crystal & symmetry & case & theory & remark & result \\
\hline
AgCd$_{2}$AlO$_{4}$ & I$\bar{4}$2m & (101) surface plane, top layer a half layer of Ag, then O, from the bulk band edges & r2SCAN meta-GGA & - & electron affinity 5.58 eV \\
HgCd$_{3}$Te$_{4}$ & P$\bar{4}$3m & point defect N$_\text{Te}$, Δμ at the growth limit of lowest defect ΔH$_{f}$ & r2SCAN+rVV10 with HSE06 band edges & - & E$_{f}$(q = +1, E$_{F}$ = E$_{VBM}$) 4.57 eV; E$_{f}$(q = 0, E$_{F}$ = E$_{VBM}$) 4.18 eV; E$_{f}$(q = -1, E$_{F}$ = E$_{VBM}$) 4.22 eV \\
AgScSnS$_{4}$ & Imma & (011) surface plane, top layer a half layer of Sn, then Ag, from the bulk band edges & r2SCAN meta-GGA & - & ionisation energy 5.76 eV \\
Cu$_{2}$ScInO$_{4}$ & P$\bar{3}$m1 & point defect F$_\text{O}$, Wyckoff 2d, x = 1/3, y = 2/3, z = 0.09, chemical potentials most favourable to this defect & r2SCAN with HSE06 band edges & further charges may be stable & E$_{f}$(q = +1, E$_{F}$ = E$_{VBM}$) 0.32 eV; E$_{f}$(q = 0, E$_{F}$ = E$_{VBM}$) 2.36 eV \\
zirconium nitride fluoride & P2$_{1}$/c & (11$\bar{1}$) surface plane, top layer F, then N, from the bulk band edges & r2SCAN meta-GGA & - & ionisation energy 5.61 eV \\
2H-MoS2 & P63/mmc & Mo vacancy & r2SCAN+rVV10 with HSE06 band edges & - & number of unpaired spins in charge state 0 0.00; number of unpaired spins in charge state -1 1; number of unpaired spins in charge state -2 2; number of unpaired spins in charge state -3 1 \\
Gd$_{4}$Zr$_{3}$O$_{12}$ & P$\bar{1}$ & (01$\bar{2}$) surface plane, top layer 2 O, then O, from the bulk band edges & r2SCAN meta-GGA & - & electron affinity 1.95 eV \\
wurtzite-stannite CZGeS & - & point defect Ge$_\text{Zn}$ & r2SCAN with HSE06 band edges & further charges may be stable & ZPL energy for electron capture by the +1 charge state 1.25 eV; relaxation energy E$_{rel}$ (electron capture, initial charge +1) 0.29 eV; average phonon energy ⟨ħω⟩ for electron trapping at a defect of charge +1 34 meV; HR factor S, lower limit (e⁻ capture, charge state +1) 8.6; classical barrier height E$_{b}$ for radiationless electron capture at defect charge +1 0.78 eV; emission peak energy for radiative electron capture in charge state +1 0.95 eV \\
ZnTe & F-43m & P on Te's site next to interstitial H & HSE06 hybrid DFT & - & (0/−2) thermodynamic transition level above the valence band edge 1.94 eV; (0/−2) thermodynamic transition level below the conduction band edge 0.30 eV \\
HfO2 & Pca21 & Ta on Hf's site next to interstitial H & PBE0 & - & E$_{bind}$ for (Ta$_\text{Hf}$–H$_\text{i}$)$^{••}$ from Ta$_\text{Hf}^{•}$ + H$_\text{i}^{•}$ (energy released on pairing) -0.15 eV; E$_{bind}$ for (Ta$_\text{Hf}$–H$_\text{i}$)$^{×}$ from Ta$_\text{Hf}^{•}$ + H$_\text{i}$′ (energy released on pairing) 0.45 eV; E$_{bind}$ for (Ta$_\text{Hf}$–H$_\text{i}$)′ from Ta$_\text{Hf}^{×}$ + H$_\text{i}$′ (energy released on pairing) 0.29 eV; E$_{bind}$ for (Ta$_\text{Hf}$–H$_\text{i}$)′′ from Ta$_\text{Hf}$′ + H$_\text{i}$′ (energy released on pairing) 0.32 eV; E$_{bind}$ for (Ta$_\text{Hf}$–H$_\text{i}$)′′′ from Ta$_\text{Hf}$′′ + H$_\text{i}$′ (energy released on pairing) 0.49 eV \\
La$_{2}$MgTe$_{4}$ & I$\bar{4}$2d & (110) surface plane, top layer a half layer of Mg, then LaTe, from the bulk band edges & r2SCAN+rVV10 & - & ionisation energy 4.64 eV \\
Ca$_{10}$Si$_{6}$F & I$\bar{4}$2m & (112) surface plane, top layer Ca$_{2}$F, then Ca and 2 Ca & r2SCAN meta-GGA & - & work function φ 2.04 eV \\
AgInTeSe & Cc & (110) surface plane, top layer Ag, then Te, from the bulk band edges & HSE06 hybrid DFT & - & electron affinity 4.68 eV \\
ScSbTe$_{3}$ & Pnma & point defect Te$_\text{i}$, Δμ at the growth limit of lowest defect ΔH$_{f}$ & r2SCAN+rVV10 with HSE06 band edges & further charges may be stable & E$_{f}$(q = 0, E$_{F}$ = E$_{VBM}$) 1.91 eV; E$_{f}$(q = -1, E$_{F}$ = E$_{VBM}$) 2.80 eV; E$_{f}$(q = -2, E$_{F}$ = E$_{VBM}$) 3.52 eV \\
PbFCl-type lanthanum sulfofluoride & - & (100) surface plane, top layer a half layer of LaSF, then LaSF, from the bulk band edges & r2SCAN meta-GGA & - & ionisation energy 5.66 eV \\
Ni$_{2}$TaGa & Fm$\bar{3}$m & (100) surface plane, top layer a half layer of Ni, then TaGa & r2SCAN meta-GGA & - & surface formation energy 2.67 J/m2 \\
stannite Cu2CdSiTe4 & I-42m & Si vacancy & HSE06 hybrid DFT & further charges may be stable & (+2/−1) thermodynamic transition level above the valence band edge 0.35 eV; (+2/−1) thermodynamic transition level below the conduction band edge 0.94 eV; (−1/−2) thermodynamic transition level above the valence band edge 0.65 eV; (−1/−2) thermodynamic transition level below the conduction band edge 0.64 eV; (−2/−3) thermodynamic transition level above the valence band edge 1.11 eV; (−2/−3) thermodynamic transition level below the conduction band edge 0.19 eV \\
Cu$_{2}$ZrTe$_{3}$ & C2/m & point defect N$_\text{Te}$, lattice site 4i, frac. coords [0.08, 0, 0.82] & HSE06 hybrid DFT & - & (0/−1) thermodynamic transition level above the valence band edge 0.02 eV; (0/−1) thermodynamic transition level below the conduction band edge 0.28 eV \\
ErPtSb & F-43m & (311) surface, ending in Pt over Sb and, on the other side, ending in Er over Sb & r2SCAN meta-GGA & - & avg. surface energy γ$_{s}$ 1.52 J/m2; average tensile surface stress (τ$_{11}$ + τ$_{22}$)/2 0.5 N/m \\
InAl$_{4}$Sb$_{5}$ & Imm2 & point defect V$_\text{Al}^{×}$, Wyckoff position 4d at (0, 0.4, 1.0), in the Al-rich limit & r2SCAN+rVV10 & - & defect formation energy (no ionic relaxation) 3.19 eV \\
HgCdTe$_{2}$ & R3m & (11$\bar{2}$0) surface plane, top layer HgCdTe$_{2}$, then HgCdTe$_{2}$, from the bulk band edges & HSE06 hybrid DFT & - & ionisation energy 5.43 eV \\
BaCaTe$_{4}$ & P4/nbm & point defect Br$_\text{Te}$ & r2SCAN+rVV10 with HSE06 band edges & - & (0/−1) thermodynamic transition level above the valence band edge 0.03 eV; (0/−1) thermodynamic transition level below the conduction band edge 0.82 eV \\
Cu$_{2}$CdSiTeSe$_{3}$ & Cm & point defect V$_\text{Se}$, 2a site at x = 0.89, y = 0, z = 0.74, growth conditions giving the lowest defect formation energy & r2SCAN with HSE06 band edges & - & midgap formation energy 1.79 eV \\
MoNiP$_{2}$ & P6$_{3}$/mmc & (0001) surface plane, top layer a half layer of Ni, then P & r2SCAN meta-GGA & - & work function φ 4.59 eV \\
vanadium(V) fluoride & Pnma & (001) surface plane, top layer a half layer of F, then F & r2SCAN+rVV10 & - & surface formation energy 0.12 J/m2 \\
CdI2-type titanium(IV) telluride & - & isolated Mn impurity & r2SCAN+rVV10 & it replaces Ti; with a chemical potential of -2.49 eV for the replaced atom & solution energy relative to the elemental solute -0.98 eV \\
Cd$_{2}$ZnSe$_{3}$ & Imm2 & (010) surface plane, top layer CdSe, then ZnSe & r2SCAN+rVV10 & - & Se surface-atom displacement along the outward normal, referenced to the slab center 0.20 Å; Cd surface-atom displacement along the outward normal, referenced to the slab center -0.54 Å \\
Zn$_{3}$TeS$_{2}$ & Cc & (33$\bar{1}$) surface plane, top layer Zn, then Zn$_{2}$TeS$_{2}$, from the bulk band edges & HSE06 hybrid DFT & - & ionisation energy 6.11 eV \\
Zr9Mo4B & P63/mmc & (0001) surface, ending in half a plane of Mo over 3 Zr & r2SCAN meta-GGA & - & Mo surface-atom displacement along the outward normal, referenced to the slab center -0.33 Å \\
La$_{4}$Ni$_{2}$Zn$_{3}$ & P2/m & (100) surface plane, top layer Zn, then La & r2SCAN meta-GGA & - & work function φ 2.94 eV \\
Ba$_{2}$ZnBi$_{2}$ & Ibam & point defect Zn$_\text{Ba}$, Δμ at the growth limit of lowest defect ΔH$_{f}$ & r2SCAN+rVV10 with HSE06 band edges & further charges may be stable & E$_{f}$(q = 0, E$_{F}$ = E$_{VBM}$) 1.52 eV; E$_{f}$(q = -2, E$_{F}$ = E$_{VBM}$) 1.90 eV \\
antifluorite disodium selenide & Fm$\bar{3}$m & point defect H$_\text{i}$ & r2SCAN+rVV10 with HSE06 band edges & - & (+1/0) thermodynamic transition level above the valence band edge 1.68 eV; (+1/0) thermodynamic transition level below the conduction band edge 1.36 eV \\